Task: estimate the rev-vdW-DF2 result for AlCl₂ on the Al-terminated (100) surface of RuAl.
Answer: d(Al_ads–Ru_surf), shortest 2.38 angstrom, shortest Al(adsorbate)–Al(surface) bond length 2.78 angstrom, d(Cl_ads–Al_surf), shortest 2.71 angstrom and longest Al–Cl bond in the adsorbed species 2.21 angstrom

Task: estimate the rev-vdW-DF2 result for AlCl₃ on H-covered Ru(0001) (θ_H = 1 ML, fcc hollows) (coverage 0.99 per nm², intact).
Answer: length of the shortest adsorbate-to-surface Al-Ru bond 2.82 angstrom